First-principles data

| Crystal | Case | Functional | E_vac − E_VBM [eV] |
|---|---|---|---|
| CaZnCl4 | two-dimensional structure, +3% biaxial strain in its plane | PBE | 7.82 |